DFT results

hybrid DFT (HSE06) gives In incorporated on the Al sublattice in K<sub>2</sub>H<sub>2</sub>AlOF<sub>5</sub> [Cmcm, No. 63] (1 of 4 replaced) a lattice parameter a of 9.860 angstrom, a b lattice parameter of 8.126 angstrom, a cell parameter along the c axis of 7.684 angstrom, a mean dopant-site bond length (CN = 6) of 2.071 angstrom and a per-atom volume change ΔV/V<sub>0</sub> of 5.760 %. DFT-PBEsol gives a (010)-oriented Ga<sub>3</sub>P<sub>2</sub>As surface [Cc, No. 9] (5.8 Å thick film) an E<sub>vac</sub> − E<sub>VBM</sub> of 5.29 eV. BEEF-vdW predicts that a (110)-oriented Ta<sub>2</sub>Ru surface [P4/mmm, No. 123] (6.7 Å thick film) has a work function Φ of 4.71 eV. r2SCAN+rVV10 predicts that a neutral Ta-on-Co antisite in TiTaFeCo [F-43m, No. 216] (32-atom cell, μ<sub>i</sub> = μ<sub>i</sub>(pure element)) (remark: doubtful: it includes the strain energy of another functional's geometry) has an E<sub>f</sub> of 1.51 eV.